Computed values

Crystal, Symmetry, Case, Method, Remark, Integrated spin magnetization in the atom's Voronoi volume [electrons], Integrated d spin density inside the atomic PAW sphere [electrons]
HfO2, Pca21, "W on Hf's site, charge +1, spin 1/2, about C1 symmetry, nucleus: Hf with 7 O at 2.02 to 2.24 Å, 3.39 Å from the atom with the most spin", HSE, the electron may be partly the host's own, 0.005, 0.004